First-principles data

rhombohedral Ag₇ScF₁₂ in R-3, #148 was studied in DFT (r2SCAN), where its magnetisation equals 0.079 T and its spin polarisation at Fermi level equals -98 %.